Simulation summary

When the tetragonal Sn2InPdBa(100) surface (I4mm, tetragonal) (4.8 Å thick layer) is calculated with HSE06 hybrid DFT (remark: doubtful), the DOS within ~0.2 eV of EF is 0.342 states/eV per atom.
When the monoclinic NiV2Si2(001) surface (C2/m, monoclinic) (22.8 Å thick layer) is calculated with HSE06 hybrid DFT, the calculated Eg is 0.0 eV.
When triclinic Cu2Au13 (P-1, triclinic) is calculated with SG4, the DOS within ~0.4 eV of EF is 0.301 states/eV per atom.
When tetragonal NiPt2Mg (I4/mmm, tetragonal) is calculated with EAM (force field) (remark: doubtful: it relaxed to a cell whose proportions differ from the given one's by over 8%), the single-crystal elastic constant C44 is 64.33 GPa, the ν (Hill average) is 0.389, the polycrystalline longitudinal elastic wave velocity vl is 4.306 km s⁻¹, the aggregate shear-wave velocity VS is 1.837 km s⁻¹ and the Debye temperature derived from elastic moduli is 251.4 K.